DFT results

[r2SCAN+rVV10] S2TeTl2 [Imm2]: net spin moment = 0.00 μ_B/atom
[r2SCAN] Mo3Re [Fm-3m]: net spin moment = 0.00 μ_B/atom
[r2SCAN] AsCaPt [P-6m2]: net spin moment = 0.00 μ_B/atom
[r2SCAN] Cl6CoS [R-3]: net spin moment = 0.00 μ_B/atom